Calculated properties

r²SCAN+rVV10 gives MgHg₂Te₃ (110) (space group Cmc2₁) (MgHgTe₂-terminated, with Hg₂Te₂ beneath) an outward shift δz of outer Te atoms with respect to mid-slab of 0.22 Å, an outward shift δz of outer Mg atoms with respect to mid-slab of -0.64 Å and an outward shift δz of outer Hg atoms with respect to mid-slab of -0.59 Å.